DFT results

crystal	space group	system	method	result
MoN	P3m1	Br substituting for N, 1 in 18	SOGGA11	DOS within ~0.4 eV of E<sub>F</sub> 0.561 states/eV per atom
Sc8RuCu2	C2/m	(110) surface, 4.5 Å film	r2SCAN	mean nearest-neighbor separation 2.544 Å; vertical distance between the film's topmost and bottommost nuclei 3.856 Å; shortest interatomic distance d<sub>min</sub> 2.475 Å